| Compound | Case | Theory | Remark | Result |
|---|---|---|---|---|
| methylated amorphous SiO2 (a model of SiOCH), with 2.8 Si-CH3 and 1.4 OH per nm² | reaction O-H* + Ru(dmbd)(CO)3 → O-Ru(CO)3(dmbd·H)* (Ru(dmbd)(CO)3 = tricarbonyl(2,3-dimethylbutadiene)ruthenium) at a full inhibitor layer of (dimethylamino)trimethylsilane (bound by SiMe3(NMe2) + H* → SiC3H9* + C2H7N; 0.7 per nm²), 1.45 nm² cell, gas at 10 Pa | transition-state theory on ωB97M-V//r²SCAN+rVV10 | not checked against measurements; an unconfirmed saddle; one patch of a glass that a learned potential made; the slab may have a lower form; with estimated vibrations | log10 of the forward rate constant from the adsorbed state (s⁻¹) at 250 °C -6.5 |
| amorphous TiO<sub>2</sub> surface with an OH density of 4.1 nm⁻² | reaction O-H* + MoO2Cl2 → O-MoO2Cl* + HCl at a full inhibitor layer of butylphosphonic acid (bound by BuPO3H2 + OH* → PC4H10O3* + H2O; 3.4 per nm²), 1.46 nm² cell, gas at 10 Pa | transition-state theory on HSE06-D3(BJ)//r²SCAN+rVV10 | not checked against measurements; a higher saddle may lie on the way; an unconfirmed saddle; one patch of a glass that a learned potential made; with estimated vibrations | log10 of the forward rate constant from the adsorbed state (s⁻¹) at 400 °C -7.8 |
| bare Ru(0001) | reaction HfCp(NMe2)3 → C11H22HfN3* + H* (by C-H scission; HfCp(NMe2)3 = (cyclopentadienyl)tris(dimethylamido)hafnium) at a full inhibitor layer of acetylacetone (enol) (bound by Hacac → C5H7O2* + ½ H2; 2.5 per nm²), 1.57 nm² cell, gas at 10 Pa | transition-state theory on optB88-vdW//r²SCAN+rVV10 | not checked against measurements; the inhibitors move aside, over an unknown barrier; with estimated vibrations | log10 of the forward rate constant from the adsorbed state (s⁻¹) at 250 °C -2.8 |
| amorphous Al<sub>2</sub>O<sub>3</sub> surface with an OH density of 7.2 nm⁻² | reaction O-[C4H12NSi]* + Mo(NMe2)4 → O-Mo(NMe2)3* + [C4H12NSi]NMe2 (Mo(NMe2)4 = tetrakis(dimethylamido)molybdenum) at a full inhibitor layer of bis(dimethylamino)dimethylsilane (bound by SiMe2(NMe2)2 + H* → SiC4H12N* + C2H7N; 1.8 per nm²), less one molecule per cell,, 1.11 nm² cell, gas at 10 Pa | transition-state theory on rev-vdW-DF2//r²SCAN+rVV10 | not checked against measurements; from a constrained structure, not a true saddle; its electronic state is in doubt; one patch of a glass that a learned potential made; the slab has a lower form; the true top may be higher; with estimated vibrations | log10 of the forward rate constant from the adsorbed state (s⁻¹) at 250 °C -11.7 |
| bare W(110) | reaction Zr(NMe2)4 → Zr(NMe2)3* + NMe2* (Zr(NMe2)4 = tetrakis(dimethylamido)zirconium) at a full inhibitor layer of bis(dimethylamino)dimethylsilane (bound by SiMe2(NMe2)2 → SiC4H12N* + C2H6N*; 1.3 per nm²), 1.48 nm² cell, gas at 10 Pa | transition-state theory on optB88-vdW//r²SCAN+rVV10 | not checked against measurements; the inhibitors move aside, over an unknown barrier; with estimated vibrations | log10 of the forward rate constant from the adsorbed state (s⁻¹) at 250 °C -10.4 |
| a-Si<sub>3</sub>N<sub>4</sub> with 4.3 NH<sub>2</sub>/nm² and 4.3 NH/nm² | reaction N-[C2H6ClSi]* + Hf(NMe2)4 → N-Hf(NMe2)3* + [C2H6ClSi]NMe2 (Hf(NMe2)4 = tetrakis(dimethylamido)hafnium) at a full inhibitor layer of dichlorodimethylsilane (bound by SiMe2Cl2 + H* → SiC2H6Cl* + HCl; 2.6 per nm²), 1.16 nm² cell, gas at 10 Pa | transition-state theory on optB88-vdW//r²SCAN+rVV10 | not checked against measurements; from a constrained structure, not a true saddle; its edge-sharing tetrahedra may be unusually reactive; one patch of a glass that a learned potential made; the slab has a lower form; with estimated vibrations | log10 of the forward rate constant from the adsorbed state (s⁻¹) at 250 °C -36.8 |
| amorphous WO3 with 4.1 OH per nm² (a model of tungsten's native oxide) | reaction [C4H10O3P]* + Ru(tmm)(CO)3 → [C4H10O3P]Ru(tmm)(CO)2* + CO (Ru(tmm)(CO)3 = tricarbonyl(trimethylenemethane)ruthenium) at a full inhibitor layer of butylphosphonic acid (bound by BuPO3H2 + OH* → PC4H10O3* + H2O; 1.4 per nm²), less one molecule per cell,, 1.46 nm² cell, gas at 10 Pa | transition-state theory on optB88-vdW//r²SCAN+rVV10 | not checked against measurements; an unconfirmed saddle; one patch of a glass that a learned potential made; with estimated vibrations | log10 of the forward rate constant from the adsorbed state (s⁻¹) at 250 °C -7.5 |
| amorphous HfO<sub>2</sub> surface with an OH density of 6.7 nm⁻² | reaction O-[C4H12NSi]* + HfCp2Cl2 → O-Hf(C5H5)2Cl* + [C4H12NSi]Cl (HfCp2Cl2 = dichlorobis(cyclopentadienyl)hafnium) at a full inhibitor layer of bis(dimethylamino)dimethylsilane (bound by SiMe2(NMe2)2 + H* → SiC4H12N* + C2H7N; 1.7 per nm²), less one molecule per cell,, 1.19 nm² cell, gas at 10 Pa | transition-state theory on optB88-vdW//r²SCAN+rVV10 | not checked against measurements; an unconfirmed saddle; one patch of a glass that a learned potential made; with estimated vibrations | log10 of the forward rate constant from the adsorbed state (s⁻¹) at 250 °C -11.0 |
| clean TiN (100) facet | reaction MoF6 → MoF6* (between the inhibitors) at a full inhibitor layer of bis(dimethylamino)dimethylsilane (bound by SiMe2(NMe2)2 → SiC4H12N* + C2H6N*; 1.1 per nm²), less one molecule per cell,, 1.78 nm² cell, gas at 10 Pa | transition-state theory on rev-vdW-DF2//r²SCAN+rVV10 | not checked against measurements; a lower path may exist; from a constrained structure, not a true saddle; the top may be a constrained point on the way into the layer; with estimated vibrations | log10 of the forward rate constant from the adsorbed state (s⁻¹) at 400 °C -9.1 |
| hydroxylated (-111) surface of monoclinic ZrO<sub>2</sub>, with 4.5 bridging OH groups per nm² | reaction [C4H10O3P]H* + MoO2Cl2 → [C4H10O3P]MoOCl2(OH)* at a full inhibitor layer of butylphosphonic acid (bound by BuPO3H2 + OH* → PC4H10O3* + H2O; 4.5 per nm²), less one molecule per cell,, 1.33 nm² cell, gas at 10 Pa | transition-state theory on HSE06-D3(BJ)//r²SCAN+rVV10 | not checked against measurements; an unconfirmed saddle; the reference layer relaxed to a lower form; with estimated vibrations | log10 of the forward rate constant from the adsorbed state (s⁻¹) at 400 °C 0.3 |
| clean copper (111) surface | reaction pyrrole → C4H4N* + H* (by C-H scission), 0.88 nm² cell, gas at 10 Pa | transition-state theory on optB88-vdW//r²SCAN+rVV10 | r2SCAN+rVV10 missed its lab check on sticking probabilities; with estimated vibrations | log10 of the forward rate constant from the adsorbed state (s⁻¹) at 250 °C -0.5 |
| Cu2O(100) with 5.6 bridging OH per nm² (a model of copper's native oxide) | reaction SiMe2(NMe2)2 → SiMe2(NMe2)* + NMe2* (with further changes of bonds; SiMe2(NMe2)2 = bis(dimethylamino)dimethylsilane), 1.43 nm² cell, gas at 10 Pa | transition-state theory on optB88-vdW//r²SCAN+rVV10 | r2SCAN+rVV10 missed its lab check on sticking probabilities; the saddle covers only part of the step; with estimated vibrations | log10 of the forward rate constant from the adsorbed state (s⁻¹) at 250 °C -3.5 |
| amorphous Si<sub>2</sub>N<sub>2</sub>O (1.7 NH<sub>2</sub>/nm², 3.4 OH/nm², 3.4 NH/nm²) | reaction N-H* + SiHCl3 → N-SiHCl2* + HCl, 1.18 nm² cell, gas at 10 Pa | transition-state theory on rev-vdW-DF2//r²SCAN+rVV10 | this method missed its lab check on sticking probabilities; includes a surface proton's move; its edge-sharing tetrahedra may be unusually reactive; one patch of a glass that a learned potential made; the slab has a lower form; with estimated vibrations | log10 of the forward rate constant from the adsorbed state (s⁻¹) at 250 °C 8.7 |
| amorphous Ta<sub>2</sub>O<sub>5</sub> surface with an OH density of 4.7 nm⁻² | reaction Hf(OtBu)4 → Hf(OtBu)3* + OtBu* (Hf(OtBu)4 = tetrakis(tert-butoxo)hafnium), 1.27 nm² cell, gas at 10 Pa | transition-state theory on HSE06-D3(BJ)//r²SCAN+rVV10 | r2SCAN+rVV10 missed its lab check on sticking probabilities; crowded by its periodic images; one patch of a glass that a learned potential made; the slab has a lower form; with estimated vibrations | log10 of the forward rate constant from the adsorbed state (s⁻¹) at 250 °C 3.5 |